Calculated properties

When the S–H complex (S_{P}–H_{i}) in 3C-GaP (charge 0, C3v symmetry) is calculated with PBEsol at r2SCAN's lattice, the H–Ga bond length at the defect (64-site supercell, single k-point) is 1.645 Å and the average S–Ga bond length (3 bonds of the defect S, 64-site supercell, single k-point) is 2.371 Å.